DFT results

| crystal | space group | case | theory | remark | result |
|---|---|---|---|---|---|
| (11-20) TiSiC2 surface | #156 | 9.7 Å slab | DFT-HSE06 | - | calculated bandgap 1.7 eV |
| β-gallium monosulfide | #194 | isolated sheet, 4 monolayers | DFT-r2SCAN | - | EA 3.9 eV |
| AlIn5As4P2 | #25 | Zn_In center (site 2 of 3), substitution level 1/10 | DFT-r2SCAN | - | cell parameter a 4.162 Å; b-axis lattice constant 12.55 Å; lattice constant c 5.959 Å; average bond length at the dopant site (4 nearest neighbors) 2.446 Å; atomic volume change ΔΩ/Ω_0 -2.091 % |
| GaIn3Se2Te2 | #156 | - | PBE+D3(BJ) | - | V/N 31 Å³/atom |
| (0 0 1) germanium-III surface | - | 9.0-Å-thick slab passivated with hydrogen | DFT-PBE | - | calculated bandgap 1.3 eV |
| AlZr2C MAX phase | - | - | DFT-PBEsol | - | N(E) within ~0.4 eV of E_F 0.402 states/eV per atom |
| (11-20) Hf3N2 surface | #160 | 6.4 Å slab | DFT-PBE | - | work function 3.6 eV |
| Cu2InScO4 | P-3m1 | (11-20) surface, 6.6 Å film | MACE-MPA-0 (machine-learned potential) | - | specific surface energy 0.9 J/m² |
| ordered Sn0.2Si0.8C | #160 | Va_Sn^0 center, 40-site supercell, all Δμ = 0 relative to the elemental phases | MACE-MPA-0 (machine-learned potential) | - | energy of formation 2.7 eV |
| Au2LiMg3 | #164 | - | DFT-PBE | doubtful: it includes the strain energy of another functional's geometry | ΔH_f -0.5 eV/atom |
| AlInPSb | #156 | - | DFT-r2SCAN | - | N(E) within ~0.4 eV of E_F 0.061 states/eV per atom |
| bismuth arsenide (BiAs) | #12 | (1 0 0) surface, 3.6 Å slab | DFT-PBE | doubtful | N(E) within ~0.2 eV of E_F 0.086 states/eV per atom |